Calculated properties

* C$_{12}$H$_{14}$FeN$_{4}$O$_{6}$ (space group No. 2): HSE06 hybrid DFT calculated energy gap 1.78 eV
* Hf$_{2}$AcLiN$_{4}$ (space group No. 63): r2SCAN meta-GGA electric field gradient V$_{zz}$ at Li -0.08 ×10²¹ V/m², η of the EFG at Li 0.88, size of the Li NMR quadrupolar coupling C$_{Q}$ 0.078 MHz, highest Li NQR frequency 0.044 MHz, electric field gradient V$_{zz}$ at Ac -24.0 ×10²¹ V/m², η of the EFG at Ac 0.60
* GaInHgSe$_{4}$ (space group No. 82): r2SCAN+rVV10 minimum gallium–selenium bond distance d$_{min}$ 2.42 Å, minimum indium–selenium bond distance d$_{min}$ 2.61 Å, minimum mercury–selenium bond distance d$_{min}$ 2.67 Å
* GaPdNi$_{3}$La (space group No. 10): r2SCAN meta-GGA elastic constant C$_{11}$ 206 GPa, elastic constant C$_{12}$ 101 GPa, elastic constant C$_{13}$ 102 GPa, elastic constant C$_{22}$ 247 GPa, elastic constant C$_{23}$ 86.8 GPa, elastic constant C$_{33}$ 194 GPa
* C$_{4}$H$_{10}$Cu$_{2}$I$_{2}$N$_{2}$ (space group No. 15): r2SCAN+rVV10 elastic constant C$_{44}$ 9.3 GPa, elastic constant C$_{55}$ 11.0 GPa, elastic constant C$_{66}$ 13.5 GPa, elastic constant C$_{15}$ -3.9 GPa, elastic constant C$_{25}$ -7.6 GPa, elastic constant C$_{35}$ -5.3 GPa
* AcCs$_{3}$Sb$_{2}$O$_{8}$ (space group No. 164): r2SCAN shifted to the HSE06 gap direct absorption onset at α = 1 μm⁻¹ 4.86 eV, calculated energy difference ΔE (absorption onset minus band gap) 0.29 eV, direct absorption onset at α = 10 μm⁻¹ 5.41 eV, direct-transition absorption coefficient α(589 nm) 0.00 per μm, ideal PCE at 0.5 μm absorber thickness (direct transitions only) 0.0 %
* Mn2Se3 (space group P-3m1): r2SCAN+rVV10 volume 21.0 Å³ per atom
* Ga$_{6}$Fe$_{6}$Y (space group No. 71): r2SCAN meta-GGA nearest-neighbour Fe–Fe distance 2.49 Å, minimum iron–gallium bond distance d$_{min}$ 2.53 Å, minimum yttrium–gallium bond distance d$_{min}$ 2.85 Å